Computed values

F4LiMgNa (space group Imma, #74) | r2SCAN | electron density of states mass 0.64 m_e | effective density of conduction states at 300 K 1.3e+19 per cm³ | distance to the next conduction band 4.14 eV | hole mass 7.3 m_e | hole density of states mass 12 m_e | effective density of valence states at 300 K 1e+21 per cm³
Nb2O6U (space group C2/m, #12) | r2SCAN+U | electron density of states mass 14 m_e | effective density of conduction states at 300 K 1.3e+21 per cm³ | distance to the next conduction band of its spin 0.04 eV | hole mass 5.8 m_e | hole density of states mass 12 m_e | effective density of valence states at 300 K 1e+21 per cm³